Computed values

| Formula | Symmetry | Case | Theory | Result |
|---|---|---|---|---|
| tetragonal Ta₂Nb₂CN₂ | I-4m2, tetragonal | superlattice with 1/1 periodicity | DFT (PBEsol) | electronic DOS in a window of about ±0.4 eV centered on the Fermi energy 0.436 states/eV per atom |
| AlGaAsP | Pmm2 | 2 + 2 superlattice | DFT (PBE) | mass density 3.792 g/cm^3; average nearest-neighbor distance 2.424 angstrom; unit cell dimension a 3.973 angstrom; unit-cell parameter b 3.974 angstrom; c-axis length 11.24 angstrom; mean interatomic distance between gallium and its 4 nearest neighbouring atoms 2.421 angstrom |
| monoclinic MnCrNi₂As₂ | Pm, monoclinic | superlattice with 2/2 periodicity | DFT (PBEsol) | mean atomic volume 12.8 Å3/atom |
| orthorhombic Ta₂Ti₂Si₃Ge | Pmmm, orthorhombic | superlattice with 1/1 periodicity | DFT (PBE) | mean atomic volume 15.6 Å3/atom |